{"formula": "K2TlAsCl6", "sg": "R3", "case": "+1.6% biaxial strain in the (11-20) plane", "xc": "MACE-MPA-0 (machine-learned potential)", "average volume per atom [Å^3/atom]": 34}
{"formula": "Zn3Sc", "sg": "Fm-3m", "xc": "HSE06", "calculated band gap [eV]": 0.0}
{"formula": "MoW2TaSi8", "sg": "Pmmm", "xc": "r2SCAN", "DOS within ~0.4 eV of E_F [states/eV per atom]": 0.200}
{"formula": "Al3RuIrMo3", "sg": "P3m1", "xc": "PET-OMAD-S (machine-learned potential)", "formation energy per atom [eV per atom]": -0.2}
{"formula": "WHfN", "sg": "P31m", "xc": "MACE-MPA-0 (machine-learned potential)", "Voigt–Reuss–Hill shear modulus [GPa]": 72.48, "Young's modulus (Voigt–Reuss–Hill average) [GPa]": 188.0, "C11 [GPa]": 281.1, "C12 [GPa]": 104.5, "C13 [GPa]": 101.2, "C33 [GPa]": 220.8}
{"formula": "Sc2LuAlO6", "sg": "R-3", "xc": "r²SCAN+D3(BJ)", "average volume per atom [Å^3/atom]": 11}
{"formula": "Ag6P2O6SeS", "sg": "R3", "xc": "r2SCAN", "hole eff. mass (directional harmonic avg.) [m_0]": 0.823}
{"formula": "Fe2Ga2S5", "sg": "P-3m1", "xc": "optB86b-vdW", "remark": "not the ground state", "calculated band gap [eV]": 0.0}
{"formula": "Li2Mg2SbBi", "sg": "P4mm", "xc": "PBEsol", "bulk modulus [GPa]": 28}
{"formula": "BaAs2Sb", "sg": "C2/m", "xc": "PBEsol", "average volume per atom [Å^3/atom]": 29}
{"formula": "RbGeSbBr6", "sg": "P312", "xc": "LDA", "average electron effective mass [m_0]": 0.58}
{"formula": "ordered In0.4Ga0.4Al0.2Sb", "sg": "R3m", "xc": "rev-vdW-DF2", "formation energy per atom [eV per atom]": -0.1}
{"formula": "Ge2SiC", "sg": "Pmm2", "case": "+3% biaxial strain in the (001) plane", "xc": "r2SCAN", "remark": "doubtful: the k-mesh, or the interpolation on it, may be too coarse", "longest Si–neighbour distance in the first coordination sphere [angstrom]": 1.927, "strain perpendicular to the (001) plane [%]": -2.422}
{"formula": "Cd2Zn3S2Se3", "sg": "R3m", "case": "+1% biaxial strain in the (11-20) plane", "xc": "r2SCAN", "lowest optical-branch frequency at the BZ center (negative for an imaginary mode) [cm^-1]": 30.17}
{"formula": "CuScLa2", "sg": "P4mm", "case": "on the lattice of La2ScAg", "xc": "vdW-DF", "DOS within ~0.2 eV of E_F [states/eV per atom]": 1.548, "average v_F [10⁵ m/s]": 2.412}
{"formula": "V3HfN2", "sg": "Amm2", "xc": "r2SCAN", "DOS within ~0.2 eV of E_F [states/eV per atom]": 0.836}
{"formula": "VNb2HfN4", "sg": "P3m1", "xc": "r²SCAN+SOC", "formation energy per atom [eV per atom]": -1.4}
{"formula": "AlGa3BAs5", "sg": "Imm2", "xc": "r2SCAN", "average volume per atom [Å^3/atom]": 21}
{"formula": "GaAgMn", "sg": "P63/mmc", "case": "on the lattice of MnCuGa", "xc": "PBEsol", "lowest optical-branch frequency at the BZ center (negative for an imaginary mode) [cm^-1]": -48.22}
{"formula": "Y6P3TeS2", "sg": "C2/m", "xc": "LDA", "DOS within ~0.4 eV of E_F [states/eV per atom]": 0.317}
{"formula": "Al2ZrSi2", "sg": "P-3m1", "xc": "PBEsol", "remark": "without LO-TO splitting", "highest optical phonon frequency at Γ [cm^-1]": 409}
{"formula": "sodium zinc antimonide (NaZnSb)", "sg": "P-6m2", "xc": "r2SCAN", "hole eff. mass (directional harmonic avg.) [m_0]": 0.468}
{"formula": "ordered Mn2RuAl0.5Ga2.5", "sg": "I4mm", "xc": "PBEsol", "remark": "not the ground state; doubtful: it relaxed to a cell whose proportions differ from the given one's by over 8%", "bulk modulus [GPa]": 171}
{"formula": "RhAlLi2O4", "sg": "P2/m", "xc": "N12", "calculated minimum direct band gap [eV]": 1.570}